thallium tellurite (Tl₂TeO₃) (P2₁/c), Sb_Te defect, optimal growth conditions for forming the defect | r2SCAN+rVV10 with HSE06 band edges (remark: further charges may be stable) | formation energy at the VBM for charge state +1: 0.69 eV | formation energy at the VBM for charge state -1: 2.62 eV
(010) C₄H₂₀MnN₄O₁₈V₆ surface (P1̄), top layer O, then H and OH₂, from the bulk band edges | r2SCAN+U+rVV10 | ionization energy: 6.21 eV
AgCuCdGeSe₄ (I4̄), Nd_Cd defect | HSE (remark: 4f levels left out) | charge-state transition level (+/0) referenced to the VBM: 0.81 eV | charge-state transition level (+/0) under the CBM: 0.00 eV
RhSb (Pnma), neutral Sb vacancy, Sb-rich | r²SCAN | ΔEf: 2.08 eV
Ga3AlO6 (P-1), Ce on Ga's site, site 2i at 0.08 0.32 0.19 | r2SCAN with HSE06 band edges | emission FWHM at room temperature for hole capture in charge state 0: 0.63 eV
Hf2ZrN4 (Cmcm), (130) surface, ending in N over Zr | r²SCAN | E − E_VBM of occupied surface states: 0.20 eV | isotropic surface stress f (tensile positive): 2.2 N/m
Magnéli phase W₁₀O₂₉ | r2SCAN+U | total spin moment M_spin with spin–orbit coupling (SOC): 0.19 μB per formula unit
Ba3InSe4Br (I4/mcm), F on Se's site | r2SCAN+rVV10 with HSE06 band edges (remark: further charges may be stable) | E_ZPL (hole capture, initial charge -1): 1.77 eV | lattice reorganization energy λ (h⁺ capture, initial q = -1): 0.83 eV | mean phonon energy of the q → q + 1 hole-capture transition with q = -1: 17 meV | Huang–Rhys factor (lower bound) for hole capture in the -1 charge state: 48.4 | crossing-point barrier for nonradiative multiphonon hole capture by the center in charge state -1: 0.27 eV | emission maximum assuming radiative hole capture by a center of charge -1: 0.95 eV
tritin tetroxide (Sn₃O₄) (P4₂/mbc), v_O defect, 8g (0.33, 0.83, 0.25) | r2SCAN with HSE06 band edges (remark: further charges may be stable) | charge-state transition level (2+/+) referenced to the VBM: 0.54 eV | charge-state transition level (2+/+) under the CBM: 1.81 eV | charge-state transition level (+/0) referenced to the VBM: 0.66 eV | charge-state transition level (+/0) under the CBM: 1.69 eV | charge-state transition level (0/-) referenced to the VBM: 1.99 eV | charge-state transition level (0/-) under the CBM: 0.36 eV
CuBSeS (Cc), Si_B defect, optimal growth conditions for forming the defect | r2SCAN with HSE06 band edges | formation energy at the VBM for charge state +1: 0.61 eV | formation energy at the VBM for charge state 0: 2.62 eV | formation energy at the VBM for charge state -1: 4.38 eV
Li₂MgSi (P4̄3m), v_Si defect, optimal growth conditions for forming the defect | r2SCAN with HSE06 band edges (remark: further charges may be stable) | formation energy with the Fermi level at midgap: 1.36 eV
TaVO4 (C2/m), (010) surface, ending in half a plane of TaVO4 over TaVO4, from the bulk band edges | r2SCAN+U | electron affinity (EA): 3.51 eV
La₄Bi₃ (I4̄3d), v_La⁰ defect, at the La-rich extreme | r2SCAN+rVV10 | unrelaxed E_form: 2.03 eV | total magnetic moment change ΔM: -1.7 Bohr magnetons
(001) YMg₅Rh surface (Cmcm), top layer a half-occupied layer of Mg, then Mg and Mg | r²SCAN | workfunction: 3.62 eV
marcasite-type ruthenium ditelluride (Pnnm), Br_Te defect | r2SCAN with HSE06 band edges | ZPL (e⁻ capture at q = +1): 0.62 eV | dFC (electron capture, initial charge state +1): 0.15 eV | average phonon energy for electron capture in charge state +1: 23 meV | HR factor S, lower limit (e⁻ capture, charge state +1): 6.6 | classical barrier for electron capture by multiphonon emission at a center of charge +1: 0.37 eV | photoluminescence peak energy for radiative recombination of a conduction-band electron with the defect in charge state +1: 0.47 eV
Ca₃Ge₄ (P6₃/m), N_Ge defect, 12i site at (0.09, 0.35, 0.1) | HSE | charge-state transition level (+/0) referenced to the VBM: 0.68 eV | charge-state transition level (+/0) under the CBM: 0.01 eV | charge-state transition level (0/-) referenced to the VBM: 0.70 eV | charge-state transition level (0/-) under the CBM: 0.00 eV
monoclinic hafnia, (Ti_Hf–v_O) defect complex | r²SCAN | Eb for Ti_Hf⁰ + v_O²⁺ → (Ti_Hf–v_O)²⁺ (energy cost of separating the pair): 0.48 eV | Eb for Ti_Hf⁰ + v_O⁺ → (Ti_Hf–v_O)⁺ (energy cost of separating the pair): 0.78 eV | Eb for Ti_Hf⁻ + v_O⁺ → (Ti_Hf–v_O)⁰ (energy cost of separating the pair): 0.73 eV | Eb for Ti_Hf⁻ + v_O⁰ → (Ti_Hf–v_O)⁻ (energy cost of separating the pair): 0.29 eV | Eb for Ti_Hf²⁻ + v_O⁰ → (Ti_Hf–v_O)²⁻ (energy cost of separating the pair): 0.36 eV
gallium(III) nitride (GaN), interstitial boron (Bᵢ) diffusion, charge state +1 | CCSD(T) embedded in RPA+ (remark: this method missed its lab check) | E_mig (within the (0 0 1) plane): 1.37 eV
zinc-blende ZnS, interstitial zirconium (Zrᵢ) diffusion, charge state +2 | r²SCAN | ΔEm for 3D migration: 0.74 eV
Nb₅Te₄ (I4/m), Al at infinite dilution | r²SCAN (remark: it replaces Te) | enthalpy of dissolution per solute atom at saturation: 0.97 eV | volume difference relative to the pure host: -6.0 Å³ per solute atom
Mg2CdZnO4 (I-42m), Li on Cd's site | r2SCAN with HSE06 band edges (remark: further charges may be stable) | full width at half maximum of the emission band at room temperature for electron capture at charge 0: 0.57 eV
Ba₃Al(BO₃)₃ (R3̄), Oᵢ defect | HSE | charge-state transition level (+/0) referenced to the VBM: 0.98 eV | charge-state transition level (+/0) under the CBM: 5.36 eV | charge-state transition level (0/-) referenced to the VBM: 2.51 eV | charge-state transition level (0/-) under the CBM: 3.84 eV | charge-state transition level (-/2-) referenced to the VBM: 2.66 eV | charge-state transition level (-/2-) under the CBM: 3.69 eV
HgBeTe₂ (I4̄2d), I_Te defect | HSE (remark: further charges may be stable) | charge-state transition level (+/-) referenced to the VBM: 1.86 eV | charge-state transition level (+/-) under the CBM: 0.04 eV
Hf₂TeS₆ (C2/m), Hfᵢ defect | r2SCAN+rVV10 with HSE06 band edges (remark: further charges may be stable) | charge-state transition level (4+/3+) referenced to the VBM: 1.64 eV | charge-state transition level (4+/3+) under the CBM: 0.11 eV | charge-state transition level (3+/2+) referenced to the VBM: 1.69 eV | charge-state transition level (3+/2+) under the CBM: 0.06 eV | charge-state transition level (2+/+) referenced to the VBM: 1.73 eV | charge-state transition level (2+/+) under the CBM: 0.03 eV